First-principles data

We ran r2SCAN+rVV10//rev-vdW-DF2 on the reaction AlCl* → Al* + Cl* on Al/Cu-terminated η2-CuAl(001) (axes b < c < a) (remark: the same calculation in rev-vdW-DF2 missed its lab check) and found that its intrinsic activation energy of the surface step, from the adsorbed reactant is 0.44 eV and its transition-state level on the energy profile, with the gas-phase reactant as zero is -1.71 eV.